C2TaZr [No. 166] by DFT (r2SCAN) → rms electron velocity at the Fermi level 8.10 10⁵ m/s, plasma frequency ωp along a 6.06 eV, ωp,b 6.06 eV, intraband plasma frequency for c-axis polarisation 6.60 eV
cubic perovskite SrNbO3 [Pm-3m] by DFT (r2SCAN) → rms electron velocity at the Fermi level 7.00 10⁵ m/s, plasma frequency ωp along a 4.83 eV, ωp,b 4.83 eV, intraband plasma frequency for c-axis polarisation 4.83 eV
W3Mo [Fm-3m] by DFT (r2SCAN) → rms electron velocity at the Fermi level 8.75 10⁵ m/s, plasma frequency ωp along a 7.18 eV, ωp,b 7.18 eV, intraband plasma frequency for c-axis polarisation 7.18 eV
C2Hf3Si [No. 194] by DFT (r2SCAN) → rms electron velocity at the Fermi level 7.28 10⁵ m/s, plasma frequency ωp along a 5.07 eV, ωp,b 5.07 eV, intraband plasma frequency for c-axis polarisation 4.70 eV
C3Sc3Si [No. 63] by DFT (r2SCAN) → rms electron velocity at the Fermi level 3.61 10⁵ m/s, plasma frequency ωp along a 1.76 eV, ωp,b 1.52 eV, intraband plasma frequency for c-axis polarisation 3.72 eV
Nb2S2Sb [No. 11] by DFT (r2SCAN) → rms electron velocity at the Fermi level 3.84 10⁵ m/s, plasma frequency ωp along a 1.06 eV, ωp,b 3.55 eV, intraband plasma frequency for c-axis polarisation 1.54 eV
BSi2Ti6 [No. 189] by DFT (r2SCAN) → rms electron velocity at the Fermi level 3.18 10⁵ m/s, plasma frequency ωp along a 1.86 eV, ωp,b 1.86 eV, intraband plasma frequency for c-axis polarisation 4.46 eV
AgSr3 [No. 62] by DFT (r2SCAN) → rms electron velocity at the Fermi level 2.87 10⁵ m/s, plasma frequency ωp along a 1.77 eV, ωp,b 2.05 eV, intraband plasma frequency for c-axis polarisation 2.20 eV
Sr2Al [C2/m] by DFT (r2SCAN) → rms electron velocity at the Fermi level 2.90 10⁵ m/s, plasma frequency ωp along a 1.91 eV, ωp,b 2.60 eV, intraband plasma frequency for c-axis polarisation 2.00 eV, largest minus smallest plasma energy calculated with r2SCAN 0.70 eV
Ni4Sc3Y [No. 166] by DFT (r2SCAN) → rms electron velocity at the Fermi level 4.52 10⁵ m/s, plasma frequency ωp along a 4.76 eV, ωp,b 4.76 eV, intraband plasma frequency for c-axis polarisation 4.42 eV
Nb2Se [No. 12] by DFT (r2SCAN) → rms electron velocity at the Fermi level 2.88 10⁵ m/s, plasma frequency ωp along a 2.40 eV, ωp,b 2.74 eV, intraband plasma frequency for c-axis polarisation 2.13 eV
Sn3Sr4Tl [No. 25] by DFT (r2SCAN) → rms electron velocity at the Fermi level 4.96 10⁵ m/s, plasma frequency ωp along a 1.97 eV, ωp,b 3.13 eV, intraband plasma frequency for c-axis polarisation 0.68 eV
SrGe2 [P-3m1] by DFT (r2SCAN) → rms electron velocity at the Fermi level 5.20 10⁵ m/s, plasma frequency ωp along a 1.83 eV, ωp,b 1.83 eV, intraband plasma frequency for c-axis polarisation 1.06 eV
L12 Al3Y by DFT (r2SCAN) → rms electron velocity at the Fermi level 10.05 10⁵ m/s
CHf2In MAX phase [No. 194] by DFT (r2SCAN) → rms electron velocity at the Fermi level 7.15 10⁵ m/s, plasma frequency ωp along a 4.94 eV, ωp,b 4.94 eV, intraband plasma frequency for c-axis polarisation 2.07 eV
GeNb5Se8 [No. 12] by DFT (r2SCAN) → rms electron velocity at the Fermi level 2.61 10⁵ m/s, plasma frequency ωp along a 1.24 eV, ωp,b 2.33 eV, intraband plasma frequency for c-axis polarisation 1.27 eV
NiRh3 [No. 194] by DFT (r2SCAN) → rms electron velocity at the Fermi level 4.12 10⁵ m/s, plasma frequency ωp along a 5.75 eV, ωp,b 5.75 eV, intraband plasma frequency for c-axis polarisation 5.39 eV
spinel Co2CuS4 by DFT (r2SCAN) → rms electron velocity at the Fermi level 2.43 10⁵ m/s, plasma frequency ωp along a 2.52 eV, ωp,b 2.52 eV, intraband plasma frequency for c-axis polarisation 2.52 eV
CuLiSr [No. 12] by DFT (r2SCAN) → rms electron velocity at the Fermi level 5.47 10⁵ m/s, plasma frequency ωp along a 3.97 eV, ωp,b 4.13 eV, intraband plasma frequency for c-axis polarisation 3.52 eV
orthorhombic Ag3Sn by DFT (r2SCAN) → rms electron velocity at the Fermi level 10.87 10⁵ m/s, plasma frequency ωp along a 7.03 eV, ωp,b 6.36 eV, intraband plasma frequency for c-axis polarisation 6.07 eV
BeCuPt2 [No. 123] by DFT (r2SCAN) → rms electron velocity at the Fermi level 8.41 10⁵ m/s, plasma frequency ωp along a 6.90 eV, ωp,b 6.90 eV, intraband plasma frequency for c-axis polarisation 6.87 eV
NiSi2 [No. 225] by DFT (r2SCAN) → rms electron velocity at the Fermi level 7.34 10⁵ m/s, plasma frequency ωp along a 5.46 eV, ωp,b 5.46 eV, intraband plasma frequency for c-axis polarisation 5.46 eV
AuCaP [No. 194] by DFT (r2SCAN) → rms electron velocity at the Fermi level 5.10 10⁵ m/s, plasma frequency ωp along a 1.47 eV, ωp,b 1.47 eV, intraband plasma frequency for c-axis polarisation 0.49 eV
SiW [No. 129] by DFT (r2SCAN) → rms electron velocity at the Fermi level 5.91 10⁵ m/s, plasma frequency ωp along a 3.44 eV, ωp,b 3.44 eV, intraband plasma frequency for c-axis polarisation 3.39 eV
ordered Hf0.75Zr0.25N [No. 221] by DFT (r2SCAN) → rms electron velocity at the Fermi level 10.94 10⁵ m/s, plasma frequency ωp along a 9.03 eV, ωp,b 9.03 eV, intraband plasma frequency for c-axis polarisation 9.03 eV
AlC2Nb4 [No. 63] by DFT (r2SCAN) → rms electron velocity at the Fermi level 3.76 10⁵ m/s, plasma frequency ωp along a 4.19 eV, ωp,b 2.54 eV, intraband plasma frequency for c-axis polarisation 3.13 eV
LiIr3 [Imm2] by DFT (r2SCAN) → rms electron velocity at the Fermi level 5.61 10⁵ m/s, plasma frequency ωp along a 7.77 eV, ωp,b 4.78 eV, intraband plasma frequency for c-axis polarisation 5.69 eV
Ti3GeN2 [P63/mmc] by DFT (r2SCAN) → rms electron velocity at the Fermi level 3.68 10⁵ m/s, plasma frequency ωp along a 3.67 eV, ωp,b 3.67 eV, intraband plasma frequency for c-axis polarisation 3.44 eV
PTe2Ti2 [No. 166] by DFT (r2SCAN) → rms electron velocity at the Fermi level 4.76 10⁵ m/s, plasma frequency ωp along a 3.80 eV, ωp,b 3.80 eV, intraband plasma frequency for c-axis polarisation 2.01 eV, in-plane ⟨ωp⟩ (r2SCAN) 3.80 eV
NbNiAs2 [Pnma] by DFT (r2SCAN) → rms electron velocity at the Fermi level 3.42 10⁵ m/s, plasma frequency ωp along a 2.82 eV, ωp,b 2.87 eV, intraband plasma frequency for c-axis polarisation 2.36 eV
CoGa8Sc2 [No. 123] by DFT (r2SCAN) → rms electron velocity at the Fermi level 7.06 10⁵ m/s, plasma frequency ωp along a 5.48 eV, ωp,b 5.48 eV, intraband plasma frequency for c-axis polarisation 3.55 eV
HfN5Sc4 [No. 71] by DFT (r2SCAN) → rms electron velocity at the Fermi level 7.93 10⁵ m/s, plasma frequency ωp along a 4.50 eV, ωp,b 4.72 eV, intraband plasma frequency for c-axis polarisation 4.02 eV